Computed values

When BaMn(CO3)F2 (P6_3/m) is calculated with hybrid DFT (HSE06), the ε_inf is 2.73, the refraction index is 1.65, the refractive index anisotropy (Δn) is 0.102, the sub-gap reflectivity R is 0.061 and the electronic polarizability volume is 9.02 Å³ per formula unit.
We ran DFT (r2SCAN) on BaTa2O3(PO4)2 (R-3m) (remark: has imaginary modes) and found that its ε_inf is 3.43, its refraction index is 1.85, its refractive index anisotropy (Δn) is 0.084, its sub-gap reflectivity R is 0.089, its electronic polarizability volume is 25.2 Å³ per formula unit and its highest LO frequency of the IR-active modes is 1201 cm⁻¹.
We ran hybrid DFT (HSE06) on Ba2CrS4 (Pnma) and found that its ε_inf is 5.89, its refraction index is 2.43, its refractive index anisotropy (Δn) is 0.173, its sub-gap reflectivity R is 0.173 and its electronic polarizability volume is 27.0 Å³ per formula unit.
When HfTiS4 (P2/m) is calculated with hybrid DFT (HSE06), the ε_inf is 8.92, the refraction index is 2.99, the refractive index anisotropy (Δn) is 0.960, the sub-gap reflectivity R is 0.248 and the electronic polarizability volume is 21.6 Å³ per formula unit.
When W2MoTe4Se2 (P3m1) is calculated with r²SCAN and r²SCAN+rVV10, the ε_inf is 13.4, the ionic dielectric constant ε_ion is 0.65, the refraction index is 3.66, the refractive index anisotropy (Δn) is 1.552, the sub-gap reflectivity R is 0.326 and the electronic polarizability volume is 42.6 Å³ per formula unit.
When Sr4Ta2O9 (P6_3/m) is calculated with DFT (r2SCAN), the ε_inf is 3.43, the ionic dielectric constant ε_ion is 14.9, the refraction index is 1.85, the refractive index anisotropy (Δn) is 0.097, the sub-gap reflectivity R is 0.089 and the electronic polarizability volume is 25.2 Å³ per formula unit.
When LaCuOS (lanthanum copper oxysulfide) (P4/nmm) is calculated with hybrid DFT (HSE06), the ε_inf is 5.99, the refraction index is 2.45, the refractive index anisotropy (Δn) is 0.164, the sub-gap reflectivity R is 0.176 and the electronic polarizability volume is 10.1 Å³ per formula unit.
When Ba5In4Te4S7 (Imm2) is calculated with hybrid DFT (HSE06), the ε_inf is 5.71, the refraction index is 2.39, the refractive index anisotropy (Δn) is 0.195, the sub-gap reflectivity R is 0.168 and the electronic polarizability volume is 92.1 Å³ per formula unit.
We ran DFT (r2SCAN) on olivine LiInGeO4 and found that its ε_inf is 3.44, its ionic dielectric constant ε_ion is 6.59, its refraction index is 1.86, its refractive index anisotropy (Δn) is 0.027, its sub-gap reflectivity R is 0.090 and its electronic polarizability volume is 8.76 Å³ per formula unit.
We ran hybrid DFT (HSE06) on HgZnSeS (R3m) and found that its ε_inf is 6.90, its refraction index is 2.63, its refractive index anisotropy (Δn) is 0.064, its sub-gap reflectivity R is 0.201 and its electronic polarizability volume is 15.1 Å³ per formula unit.
We ran r²SCAN+U and HSE06 on Ni2Pt3O8 (C2/m) and found that its ε_inf is 5.99, its ionic dielectric constant ε_ion is 3.02, its refraction index is 2.45, its refractive index anisotropy (Δn) is 0.416, its sub-gap reflectivity R is 0.176 and its electronic polarizability volume is 21.9 Å³ per formula unit.
We ran hybrid DFT (HSE06) on SrHfO3 (Pnma) and found that its ε_inf is 3.88, its refraction index is 1.97, its refractive index anisotropy (Δn) is 0.008, its sub-gap reflectivity R is 0.106 and its electronic polarizability volume is 7.98 Å³ per formula unit.